Hg3Zn4Te7 (space group R3m, rhombohedral), R3m chemical order, 14% hetero-pairs by PET-OMat-S (machine-learned potential) -> E_f -0.32 eV per atom